Computed values

Crystal, Symmetry, Case, Method, Remark, Result, experiment
InSe4Ta4Te4, #216, -, DFT (PBE), -, enthalpy of formation -0.54 eV atom⁻¹, -
ordered Mg0.5Zn0.5S0.75Se0.25, #156, +1.6% isotropic strain within the (0001) plane, DFT (PBEsol), -, theoretical lowest direct bandgap 1.827 eV, -
Ti6CN5, C2/m, +1.5% biaxial strain in the (001) plane, DFT (PBE), -, electronic DOS in a window of about ±0.4 eV centered on the Fermi energy 0.405 states/eV per atom; elastic strain energy 7.604 meV/atom; mean biaxial stress (tension positive) 8.245 GPa, -
MnFe4, I4/mmm, -, DFT (PBE), doubtful, enthalpy of formation 0.07 eV atom⁻¹, -
PdSi, #119, -, DFT (PBE), -, electronic DOS in a window of about ±0.2 eV centered on the Fermi energy 0.530 states/eV per atom; average v_F 6.821 10⁵ m/s, -
L10 FeNi, -, "+1.5% [100] uniaxial strain, lateral dimensions fixed", DFT-LDA, -, "electronic DOS in a window of about ±0.2 eV centered on the Fermi energy 0.719 states/eV per atom; average v_F 4.086 10⁵ m/s; spin polarization ratio near the Fermi energy -11.48 %; maximum local spin moment 2.380 μB; elastic strain energy 2.870 meV/atom; uniaxial stress (+ tensile, − compressive) 6.069 GPa", "unstrained Fe0.5Ni0.5 (alloy, Fm-3m): ordered moment 2.54 μB (single crystal, for Fe, 300 K, disordered, neutron scattering)"
NaLaTi2O6, P4/mmm, -, DFT (r2SCAN), doubtful, m_e* 0.66 m_e, -
BaTiV2O8, I-4m2, at 3 GPa, SevenNet-l3i5 (machine-learned potential), -, mean atomic volume 13.8 Å³ per atom, -
CFe4, #221, magnetic ordering: ferromagnetic, DFT (PBE), -, mean atomic volume 10.8 Å³ per atom, -
AsMo, #109, -, DFT (r2SCAN), -, electronic DOS in a window of about ±0.2 eV centered on the Fermi energy 0.663 states/eV per atom; average v_F 3.611 10⁵ m/s, -
CsSnClI2, Pmmm, +1% biaxial strain in the (001) plane, PBE0, -, theoretical lowest direct bandgap 2.940 eV, -
FeGe2Pt, #4, -, PET-OMat-S (machine-learned potential), without LO-TO splitting, highest phonon wavenumber at q = 0 (without LO–TO splitting) 276 cm⁻¹, -
InAlPAs, P3m1, -, PET-MAD-S 1.6 (machine-learned potential), without LO-TO splitting, highest phonon wavenumber at q = 0 (without LO–TO splitting) 404 cm⁻¹, -
NbV3O8, C2/m, -, DFT (PBEsol), -, mean atomic volume 10.2 Å³ per atom, -
AsBNb2, #194, -, DFT (PBE), -, electronic DOS in a window of about ±0.2 eV centered on the Fermi energy 0.310 states/eV per atom, -
B27 BFe, -, +1.2% isotropic strain within the (001) plane, DFT (PBE), -, net magnetization 0.59 μB per atom, unstrained BFe (Pnma): saturation moment per atom 0.56 μB (extrapolated to 0 K)